Simulation summary

tetragonal CrBO4 (No. 82) / WC / net magnetization: 0.17 μB/atom
CaCuBi, (110) film, about 9 Å thick, with Mg for the outermost Ca / HSEsol / calculated lowest direct bandgap: 0.272 eV
MgMnPd6 (I4mm), (100) surface, 3.9 Å film / r2SCAN / work function φ: 4.63 eV
CdAs2 (I4122) / HSE06 / calculated widest band gap in the vicinity of the Fermi level: 0.973 eV / calculated energy of the lowest unoccupied state relative to the highest occupied state: 0.973 eV [observed: band gap 1.0 eV (tetragonal)]
trigonal Zr2TiSe6 (No. 162), free-standing 2D crystal, 1 layer / rVV10 / energy of cleavage: 0.41 J/m2
monoclinic CoSeBr (No. 12), free-standing 2D crystal, 1 layer / rVV10 / electron affinity χ: 4.80 eV
tetragonal Ni5GaBi (No. 123), substitutional tin impurity at the bismuth site, 1 in 4 / vdW-DF2 (remark: doubtful: it includes the strain energy of another functional's geometry) / substitution energy: -0.66 eV
tetragonal Ca2Zn3GaGe4 (No. 115), neutral zinc on the germanium site (site 3 of 3), 30-atom cell, from the pure elements / r2SCAN+D3(BJ)-ATM / energy of formation: 0.29 eV
Heusler MnCo2Ge, substitutional indium impurity at the manganese site, 1 in 8 / PET-OMat-S (machine-learned potential) / substitution energy: 1.80 eV
rhombohedral Li2CaAg2As2 (No. 166), neutral arsenic on the silver site, 28-atom cell / LAK / mean density of states in a window of roughly ±0.4 eV centred on EF: 0.067 states/eV per atom
NaCl-type InTe, substitutional antimony impurity at the indium site, 12.5% Sb / r2SCAN (remark: doubtful: the k-mesh, or the interpolation on it, may be too coarse) / mean density of states in a window of roughly ±0.4 eV centred on EF: 0.435 states/eV per atom
rhombohedral Y5CN4 (No. 166) / PET-OMat-S (machine-learned potential) / formation enthalpy: -1.42 eV atom⁻¹
Co2C (Pnnm), (110) surface, 12.2 Å film / PBEsol / mean density of states in a window of roughly ±0.2 eV centred on EF: 1.055 states/eV per atom / electron spin polarization in an energy window around EF: -37.44 % / max. atomic spin moment ms: 1.048 Bohr magnetons
monoclinic Fe2AlCd11 (No. 8) / r2SCAN / net magnetization: 0.34 μB/atom
MgAlB4 (P6/mmm), (11-20) surface, 7.6 Å film / PBEsol / mean density of states in a window of roughly ±0.2 eV centred on EF: 0.227 states/eV per atom
trigonal ZrTa2SiC4 (No. 156), substitutional hafnium impurity at the zirconium site, 1 in 4 / r2SCAN+SOC / mean density of states in a window of roughly ±0.4 eV centred on EF: 0.418 states/eV per atom
LiPoO2Br (P21/m), (001) surface, 14.4 Å film / PBEsol / ionization potential: 5.84 eV
BaZnAlSi2 (I-4m2), Co substituting for Si, 25% Co / LDA / mean density of states in a window of roughly ±0.4 eV centred on EF: 0.480 states/eV per atom
hexagonal PdAg3 (No. 194) / PET-MAD-S 1.6 (machine-learned potential) / formation enthalpy: -0.05 eV atom⁻¹
monoclinic Na4La2TcReN8 (No. 5) / EV93 (remark: doubtful) / hole eff. mass (directional harmonic avg.): 2.259 m₀
cubic NbW2Mo (110) (No. 216), 6.7 Å film / r2SCAN / work function φ: 4.73 eV
monoclinic MgCdTeS (No. 8) / PBEsol (remark: doubtful) / hole eff. mass (directional harmonic avg.): 0.608 m₀
rhombohedral Hf2ZrVN4 (No. 160), substitutional scandium impurity at the hafnium site (site 2 of 2), 1 in 8 / MS0 (remark: doubtful: the cells may differ in a second way, such as a distortion that only some of them made, so their differences needn't come from the stated change) / mean density of states in a window of roughly ±0.4 eV centred on EF: 0.347 states/eV per atom
tetragonal FeCo3Ga2 (101) (No. 123), 10.8 Å film / HSE06 / net magnetization: 1.28 μB/atom